Computed values

DD-PBE0 on HSE06 geometries run on MgO (magnesium oxide), nitrogen–lithium defect pair (NO–LiMg), charge -1, spin 1/2, about C4v symmetry, nucleus: Mg with 5 O at 2.06 to 2.11 Å and 1 N at 2.14 Å, 2.14 Å from the atom with the most spin (remark: the isotropic part lacks core polarization) finished: ²⁵Mg Fermi contact term a_iso = -11.9 MHz, b(²⁵Mg) = (A∥ − a)/2 = -2.44 MHz